Computed values

| Formula | Symmetry | Case | Theory | Remark | Result |
|---|---|---|---|---|---|
| TaSi2 | P6222 | Ge-on-Si substitution, element-rich limits at μ_i = μ_i(pure element) or where a vacancy formation energy reaches zero, other compounds neglected | RPBE on r2SCAN geometries | not checked against measurements | solution energy of Ge under Ta-rich conditions, relative to bulk Ge -0.14 eV; solution energy of Ge under Si-rich conditions, relative to bulk Ge 0.53 eV |
| an extra Ni atom in amorphous SiO2 | - | charge 0, mean over cells' lowest sites | r2SCAN+rVV10 on r2SCAN geometries | not checked against measurements; a learned potential made the glass | E_sol (ref. bulk Ni) 3.15 eV; solution energy relative to an isolated Ni atom -1.70 eV |
| Mo2N | I41/amd | Ag in an interstitial position | r²SCAN | not checked against measurements; the host's order may not be its lowest; the perfect host can distort, which makes this less sure; a lower, rearranged form of the interstitial may be missing | dissolution energy of Ag, referenced to bulk Ag 5.62 eV |
| molybdenum interstitial in amorphous Ta2O5 | - | charge state +6, E_F at midgap, averaged over the lowest-energy site of each cell | PBEsol on r2SCAN geometries | not checked against measurements; a learned potential made the glass | E_sol (ref. bulk Mo) -1.47 eV; solution energy relative to an isolated Mo atom -8.59 eV |
| WSi2 | I4/mmm | interstitial In | r²SCAN | not checked against measurements; may not be converged with the cell's size; a lower, disordered structure isn't counted; it pushes an atom of Si off its site | dissolution energy of In, referenced to bulk In 8.35 eV |
| HfN | Fm-3m | interstitial Na | RPBE on r2SCAN geometries | not checked against measurements | dissolution energy of Na, referenced to bulk Na 9.74 eV |
| RuAl | Pm-3m | Ar trapped at a vacancy of Ru, Ar next to 8 Al and 6 Ru, including the vacancy's formation, Ar taken from Ar gas, removed Ru referred to the pure element | r2SCAN+rVV10 on rescaled r2SCAN geometries | not checked against measurements | energy of solution ΔE_sol (ZPE not included) 7.38 eV; solution energy with zero-point vibrational energy (ZPVE) evaluated at the r2SCAN level 7.41 eV |
| WC | P-6m2 | Ni-on-W substitution, element-rich limits at μ_i = μ_i(pure element) or where a vacancy formation energy reaches zero, other compounds neglected | PBEsol on r2SCAN geometries | not checked against measurements | solution energy of Ni under W-rich conditions, relative to bulk Ni 3.46 eV; solution energy of Ni under C-rich conditions, relative to bulk Ni 2.97 eV |
| Al | Fm-3m | N trapped at a vacancy, N next to 4 Al, including the vacancy's formation, N taken from N2 gas | RPBE on rescaled r2SCAN geometries | not checked against measurements; a site further from the vacancy may bind it more | energy of solution ΔE_sol (ZPE not included) 0.26 eV; solution energy with zero-point vibrational energy (ZPVE) evaluated at the r2SCAN level 0.29 eV |
| one La interstitial in hydrogenated amorphous silicon carbide, a-SiC:H, at 42% H | - | charge state +3, E_F at midgap, averaged over the lowest-energy site of each cell | DD-PBE0 on r2SCAN geometries | not checked against measurements; the glass is a bond-switching model | solution energy relative to an isolated La atom -0.85 eV |
| extra Mo atom in amorphous SiO2 with one OH group per six Si | - | total cell charge 0, mean over cells of the lowest-energy site | PBEsol on r2SCAN geometries | not checked against measurements; the glass is a bond-switching model | E_sol (ref. bulk Mo) 3.59 eV; solution energy relative to an isolated Mo atom -3.53 eV |
| P2O5-SiO2 glass with an atomic ratio Si:P of 8:1 (model composition Si32P4O74) | - | one HF molecule, most stable location in one simulation box, center-to-nearest-atom distance in undisturbed glass: 2.61 Å, shortest contact: H···O 1.53 Å | rev-vdW-DF2 on r2SCAN+rVV10 geometries | not checked against measurements; the glass is a bond-switching model | binding energy of the dissolved species in the host (free gas as zero, negative if bound) -0.58 eV |
| organosilicate glass (SiCOH) with one methyl group to three Si (modelled as Si30C10O55H30) | - | one H2 molecule, at one cell's lowest site, centred 3.01 Å from the nearest atom of the undisturbed glass, closest contact H to O 2.67 Å | r2SCAN+rVV10 | not checked against measurements; the glass is a bond-switching model | binding energy of the dissolved species in the host (free gas as zero, negative if bound) -0.11 eV; solution-energy zero-point correction ΔE_ZPE 0.05 eV |
| extra Cu atom in densified amorphous SiO2 | - | charge state +2, E_F at midgap, averaged over the lowest-energy site of each cell | PBEsol on r2SCAN geometries | not checked against measurements; the glass is a bond-switching model | E_sol (ref. bulk Cu) 4.75 eV; solution energy relative to an isolated Cu atom 0.68 eV |
| an extra Mo atom in porous organosilicate glass (SiCOH) with two methyl groups to three Si | - | charge +2, Fermi level at mid-gap, mean over cells' lowest sites | r²SCAN | not checked against measurements; the glass is a bond-switching model | E_sol (ref. bulk Mo) 6.07 eV; solution energy relative to an isolated Mo atom 0.46 eV |
| WN | Pm-3m | Zn on W's site | PBEsol on r2SCAN geometries | not checked against measurements | dissolution energy of Zn with elemental bulk Zn and W as reference states 2.85 eV |
| an extra Na atom in fluorosilicate glass (SiOF) with 7% F | - | charge +1, Fermi level at mid-gap, mean over cells' lowest sites | PBEsol on r2SCAN geometries | not checked against measurements; the glass is a bond-switching model | E_sol (ref. bulk Na) -1.71 eV; solution energy relative to an isolated Na atom -2.86 eV |
| extra Li atom in amorphous SiO2 with one OH group per six Si | - | charge state +1, E_F at midgap, averaged over the lowest-energy site of each cell | PBEsol on r2SCAN geometries | not checked against measurements; the glass is a bond-switching model | E_sol (ref. bulk Li) -2.07 eV; solution energy relative to an isolated Li atom -3.75 eV |
| an extra Sb atom in organosilicate glass (SiCOH) with CH2 as a quarter of its bridges | - | charge +1, Fermi level at mid-gap, mean over cells' lowest sites | r2SCAN+rVV10 on r2SCAN geometries | not checked against measurements; the glass is a bond-switching model | E_sol (ref. bulk Sb) 2.83 eV; solution energy relative to an isolated Sb atom 0.04 eV |
| yttrium interstitial in amorphous Si4O5N2 | - | charge state +3, E_F at midgap, averaged over the lowest-energy site of each cell | r²SCAN | not checked against measurements; a learned potential made the glass | E_sol (ref. bulk Y) 0.86 eV; solution energy relative to an isolated Y atom -3.25 eV |
| a-Al2O3 | - | one H2O molecule, most stable location in one simulation box, center-to-nearest-atom distance in undisturbed glass: 2.35 Å, shortest contact: H···O 1.59 Å | rev-vdW-DF2 on r2SCAN+rVV10 geometries | not checked against measurements; a learned potential made the glass; bonds of the glass change; for the intact gas, which may also react with the glass | binding energy of the dissolved species in the host (free gas as zero, negative if bound) -0.52 eV |
| Ir | Fm-3m | substitutional Co | PBEsol on r2SCAN geometries | not checked against measurements | dissolution energy of Co, referenced to bulk Co 0.00 eV |
| additional Ir atom in F-doped silica glass (SiOF) with 7% F | - | charge state +1, E_F at midgap, averaged over the lowest-energy site of each cell | HSE06 on r2SCAN geometries | not checked against measurements; the glass is a bond-switching model | solution energy relative to an isolated Ir atom -1.06 eV |
| germanium interstitial in amorphous Al2O3 | - | charge state +3, E_F at midgap, averaged over the lowest-energy site of each cell | PBEsol on r2SCAN geometries | not checked against measurements; a learned potential made the glass | E_sol (ref. bulk Ge) 2.84 eV; solution energy relative to an isolated Ge atom -1.31 eV |
| fluorosilicate glass (SiOF) with 7 atomic percent fluorine (model composition Si36F8O68) | - | one Ar atom, most stable location in one simulation box, center-to-nearest-atom distance in undisturbed glass: 3 Å, shortest contact: Ar···F 3.08 Å | rev-vdW-DF2 on r2SCAN+rVV10 geometries | not checked against measurements; the glass is a bond-switching model | binding energy of the dissolved species in the host (free gas as zero, negative if bound) -0.23 eV |
| Ti5Si3 | P63/mcm | Co on Ti's site, the lowest of the inequivalent sites | optB86b-vdW on r2SCAN geometries | not checked against measurements | dissolution energy of Co with elemental bulk Co and Ti as reference states 0.80 eV |
| Si44N62H26 supercell representing amorphous SiN:H with 20 at% H | - | one HF molecule, most stable location in one simulation box, center-to-nearest-atom distance in undisturbed glass: 2.12 Å, shortest contact: H···N 1.61 Å | rev-vdW-DF2 on r2SCAN+rVV10 geometries | not checked against measurements; the glass is a bond-switching model; for the intact gas, which may also react with the glass | binding energy of the dissolved species in the host (free gas as zero, negative if bound) -0.71 eV |
| CuAl2 | I4/mcm | Pd-on-Al substitution, element-rich limits at μ_i = μ_i(pure element) or where a vacancy formation energy reaches zero, other compounds neglected | r²SCAN | not checked against measurements | solution energy of Pd under Cu-rich conditions, relative to bulk Pd -0.86 eV; solution energy of Pd under Al-rich conditions, relative to bulk Pd -0.62 eV |
| Co | Fm-3m | C in an interstitial position, ferromagnetic, lowest-energy site, C coordinated by 6 Co, referenced to CH4 with H2 released | PBEsol on rescaled RPBE geometries | the same calculation in RPBE missed its lab check on heats of solution | energy of solution ΔE_sol (ZPE not included) 1.53 eV; E_sol incl. RPBE ZPE 0.99 eV |
| NiAl | Pm-3m | interstitial P, most stable site, P next to 4 Ni and 4 Al, P taken from P2 gas | r²SCAN | not checked against measurements | energy of solution ΔE_sol (ZPE not included) 3.34 eV; dissolution energy including zero-point vibrational energy 3.39 eV |
| Ag dissolved interstitially in a-Si:H with 10% H | - | total cell charge 0, mean over cells of the lowest-energy site | r²SCAN | not checked against measurements; a learned potential made the glass; charge or spin leaves the guest in some cells; the glass settled further in some cells | E_sol (ref. bulk Ag) 0.52 eV; solution energy relative to an isolated Ag atom -2.36 eV |
| interstitial Rh in organosilicate glass (SiCOH) with a methyl-to-Si ratio of 1 | - | charge state +2, E_F at midgap, averaged over the lowest-energy site of each cell | r2SCAN+rVV10 on r2SCAN geometries | not checked against measurements; the glass is a bond-switching model | E_sol (ref. bulk Rh) 6.71 eV; solution energy relative to an isolated Rh atom 0.92 eV |